DFT results

With DFT-r2SCAN, we obtain for substitutional chlorine on the selenium site (Cl_Se) (site 2 of 2) in ordered Mg0.5Cd0.5Se0.75Te0.25 [C2] (substituted fraction x = 1/12) a calculated largest energy gap near the Fermi level of 1.882 eV and a calculated energy gap between occupied and unoccupied states of 0.000 eV.
Calculations on a neutral Mg vacancy in MgHg4Te5 [R3m] (40-atom cell) with vdW-DF-cx yield a calculated largest energy gap near the Fermi level of 0.203 eV and a calculated energy gap between occupied and unoccupied states of 0.000 eV.